scandium-doped wurtzite AlN (16.7% of cation sites), single-domain (0001) epitaxial film, -3% biaxial strain, alloy modeled by one Al40Sc8N48 SQS by r2SCAN+rVV10 (remark: not checked against measurements) => piezoelectric constant d33,f of a clamped film (along its normal) 3.27 pm/V
polar orthorhombic (Pca21) ZrO2, (101) thin film under -1% epitaxial strain, equal biaxial, single-domain, Cartesian 1 along the longest lattice vector, 3 along +P with fluorite as the zero of polarization by r2SCAN+rVV10 (remark: not checked against measurements) => piezoelectric constant d33,f of a clamped film (along its normal) -4.97 pm/V
polar orthorhombic (space group No. 29) HfO2 co-substituted with Al (12.5% of cation sites) and Si (6.25% of cation sites) plus compensating O-site vacancies (3.12% of O sites), no applied stress, random alloy modelled by one Hf26Al4Si2O62 SQS, single-domain, axis convention: 1 the longest axis, 3 parallel to P on the fluorite-referenced branch by DFT (LDA) (remark: not checked against measurements) => piezoelectric constant d33,f of a clamped film (along c) -5.04 pm/V
polar Pca2₁ Hf0.5Zr0.5O2 containing Y on 6.25% of cation sites together with compensating O-site vacancies on 1.56% of O sites, (001) layer strained biaxially by +3%, random alloy modelled by a single Hf15Zr15Y2O63 SQS, no domain walls, long axis as 1 and polarization direction as 3, fluorite taken as the nonpolar reference by DFT (LDA) (remark: not checked against measurements) => piezoelectric constant d33,f of a clamped film (along its normal) -7.13 pm/V
polar Pca2₁ Hf0.5Zr0.5O2 containing Er on 6.25% of cation sites together with compensating O-site vacancies on 1.56% of O sites, (001) layer strained biaxially by +2%, random alloy modelled by a single Hf15Zr15Er2O63 SQS, no domain walls, long axis as 1 and polarization direction as 3, fluorite taken as the nonpolar reference by DFT (LDA) (remark: not checked against measurements) => piezoelectric constant d33,f of a clamped film (along its normal) -5.83 pm/V
polar Pca2₁ ZrO2 containing Sr on 6.25% of cation sites together with compensating O-site vacancies on 3.12% of O sites, (001) layer strained biaxially by 0%, random alloy modelled by a single Zr30Sr2O62 SQS, no domain walls, long axis as 1 and polarization direction as 3, fluorite taken as the nonpolar reference by r2SCAN+rVV10 (remark: not checked against measurements) => piezoelectric constant d33,f of a clamped film (along its normal) -4.72 pm/V
wurtzite GaN with Ca on 8.33% of the cation sites and Hf on 8.33% of the cation sites, (0001) film at 0% biaxial strain, one quasi-random Ga40Ca4Hf4N48 cell, single domain by DFT-PBEsol (remark: the same calculation in r2SCAN+rVV10 missed its lab check) => piezoelectric constant d33,f of a clamped film (along its normal) 3.90 pm/V
wurtzite AlN with Ca on 8.33% of the cation sites and Hf on 8.33% of the cation sites, (0001) film at +2% biaxial strain, one quasi-random Al40Ca4Hf4N48 cell, single domain by r2SCAN+rVV10 (remark: this method missed its lab check) => piezoelectric constant d33,f of a clamped film (along its normal) 9.20 pm/V
Zn and Si co-doped wurtzite GaN (16.7% and 16.7% of cation sites, respectively), single-domain (0001) epitaxial film, +2% biaxial strain, alloy modeled by one Ga32Zn8Si8N48 SQS by DFT (LDA) (remark: the same calculation in r2SCAN+rVV10 missed its lab check) => piezoelectric constant d33,f of a clamped film (along its normal) 2.90 pm/V
wurtzite AlN with B on 8.33% of the cation sites, (0001) film at +2% biaxial strain, one quasi-random Al44B4N48 cell, single domain by DFT (LDA) (remark: the same calculation in r2SCAN+rVV10 missed its lab check) => piezoelectric constant d33,f of a clamped film (along its normal) 6.40 pm/V
polar orthorhombic (Pca21) Hf0.5Zr0.5O2 with Sr on 3.12% of the cation sites and compensating vacancies on 1.56% of the O sites, (111) film at -2% biaxial strain, one quasi-random Zr16Hf15SrO63 cell, single domain, axis 1 the long one and 3 along the polarization as counted from fluorite by DFT-PBEsol (remark: not checked against measurements) => piezoelectric constant d33,f of a clamped film (along its normal) -4.17 pm/V
polar Pca2₁ ZrO2 containing Ba on 3.12% of cation sites together with compensating O-site vacancies on 1.56% of O sites, (111) layer strained biaxially by +3%, random alloy modelled by a single Zr31BaO63 SQS, no domain walls, long axis as 1 and polarization direction as 3, fluorite taken as the nonpolar reference by DFT-PBEsol (remark: not checked against measurements) => piezoelectric constant d33,f of a clamped film (along its normal) 0.93 pm/V
polar orthorhombic (Pca21) HfO2, (111) thin film under -3% epitaxial strain, equal biaxial, single-domain, Cartesian 1 along the longest lattice vector, 3 along +P with fluorite as the zero of polarization by DFT (LDA) (remark: not checked against measurements) => piezoelectric constant d33,f of a clamped film (along its normal) -2.71 pm/V
Zr-doped wurtzite Al0.75Sc0.25N with Zr on 6.25% of cation sites and charge-compensating vacancies on 2.08% of cation sites, single-domain (0001) epitaxial film, +3% biaxial strain, alloy modeled by one Al32Sc12Zr3N48 SQS by DFT-PBEsol (remark: the same calculation in r2SCAN+rVV10 missed its lab check; functionals disagree widely) => piezoelectric constant d33,f of a clamped film (along its normal) 30.41 pm/V
polar Pca2₁ Hf0.5Zr0.5O2 containing Al on 6.25% of cation sites together with compensating O-site vacancies on 1.56% of O sites, (001) layer strained biaxially by -1%, random alloy modelled by a single Hf15Zr15Al2O63 SQS, no domain walls, long axis as 1 and polarization direction as 3, fluorite taken as the nonpolar reference by DFT (LDA) (remark: not checked against measurements) => piezoelectric constant d33,f of a clamped film (along its normal) -2.19 pm/V
Y-doped wurtzite ZnO with Y on 8.33% of cation sites and charge-compensating vacancies on 4.17% of cation sites, zero external stress, random alloy modelled by one Zn42Y4O48 SQS, no domain walls by DFT-PBEsol (remark: the same calculation in r2SCAN+rVV10 missed its lab check; functionals disagree widely) => piezoelectric constant d33,f of a clamped film (along c) 5.67 pm/V